DFT results

| Crystal | Symmetry | Case | Functional | Remark | H − H(P63/mmc) [meV atom⁻¹] |
|---|---|---|---|---|---|
| wurtzite GaN | No. 186 | at p = 1.5 GPa | DFT-LDA | - | -493.6 |
| CrSb | Pnma | at 10 GPa | r²SCAN | doubtful: it includes the strain energy of another functional's geometry | 3.230 |